{"formula": "Pt2TiO6", "sg": "P42/mnm", "xc": "r2SCAN", "B_0 [GPa]": 257}
{"formula": "Sr9O7", "sg": "P-3m1", "xc": "PBEsol", "intrinsic (phonon-limited) resistivity along the easy transport direction at room temperature [uOhm cm]": 41.49, "ratio of the resistivity along the least conductive direction to that along the most conductive": 140.93, "ρ_ph(77 K) from Ziman's resistivity formula [uOhm cm]": 9.06, "temperature coefficient of the phonon-limited resistivity at room temperature [% per K]": 0.375, "Drude relaxation time at room temperature [fs]": 26.5, "plasma frequency (PBEsol) [eV]": 1.73}
{"formula": "Co2NiBe6", "sg": "P-62m", "xc": "r2SCAN", "V/N [Å^3/atom]": 8.9}
{"formula": "Cd3ZnSn4As8", "sg": "P-4", "xc": "rev-vdW-DF2", "magnetic moment [μB per atom]": 0.00}
{"formula": "InSn4Sb7", "sg": "P-3m1", "xc": "optB88-vdW", "formation enthalpy [eV atom⁻¹]": 0.00}
{"formula": "ordered W0.5Mo0.5 (111)", "sg": "Cmmm", "xc": "r2SCAN", "vacuum work function [eV]": 4.71}
{"formula": "PbTa2O6", "sg": "Pm", "xc": "r2SCAN", "magnetic moment [μB per atom]": 0.00}
{"formula": "PtI2", "sg": "Im-3m", "xc": "r2SCAN", "B_0 [GPa]": 17}